{"compound": "SnSi5Ge5C", "space_group": "Cm, No. 8", "method": "GFN1-xTB (tight binding)", "average volume per atom [Å³ per atom]": 21}
{"compound": "FeCo2(0001) surface", "space_group": "P-3m1, No. 164", "system": "6.2 Å thin film", "method": "DFT (PBE)", "E_vac − EF [eV]": 4.9}